{"formula": "Ta at the (310)[001] Σ5 STGB of bcc Mo", "case": "taking the place of molybdenum atoms, 6.37 solute atoms per square nanometre", "xc": "LAK + Landauer transport", "remark": "the same calculation in r2SCAN missed its lab check on pure metals' clean boundaries; the solute hardly binds there; the solute's site lies off the boundary plane; may not be converged", "specific resistance added to the clean boundary's [fΩ m²]": 0.186, "specific resistance [fΩ m²]": 0.889, "mean electron reflection probability [%]": 51.3, "Landauer conductance per area [×10¹⁵ S/m²]": 0.5770}
{"formula": "N at the Σ5 (210)[001] symmetric tilt grain boundary in fcc Cu", "case": "interstitial occupancy, solute areal density of 1.17×10¹⁴ cm⁻²", "xc": "r2SCAN + Landauer transport", "remark": "this method missed its lab check on pure metals' clean boundaries", "specific resistance added to the clean boundary's [fΩ m²]": 0.188, "specific resistance [fΩ m²]": 0.330, "mean electron reflection probability [%]": 27.6, "Landauer conductance per area [×10¹⁵ S/m²]": 0.8374}
{"formula": "W-doped (10-13)[1-210] symmetric tilt grain boundary in hcp Ru", "case": "taking the place of ruthenium atoms, 1.5 solute atoms per square nanometre", "xc": "PBEsol + Landauer transport", "remark": "the same calculation in r2SCAN missed its lab check on pure metals' clean boundaries; may not be converged", "specific resistance added to the clean boundary's [fΩ m²]": 0.035, "specific resistance [fΩ m²]": 0.355, "mean electron reflection probability [%]": 38.3, "Landauer conductance per area [×10¹⁵ S/m²]": 1.080}